DFT results

* (110) Ca5Mg surface (P4/mmm, No. 123), film 5.6 angstroms in thickness: SevenNet-l3i5 (machine-learned potential) specific surface energy 0.29 J m-2
* Sc2BiO (P4/nmm), (100) surface, 10.5 Å film: HSEsol (remark: doubtful: it includes the strain energy of another functional's geometry) specific surface energy 1.06 J m-2